Computed values

Ba2 Cu4 Zn5(100) surface in C2/m, 5.1 Å thick layer / GGA-PBEsol / work function 2.32 eV
Sr2Pd4GeAs3 in P-4m2, neutral Sr vacancy, 30-atom cell / r²SCAN / density of states within about 0.4 eV of the Fermi level 0.506 states/eV per atom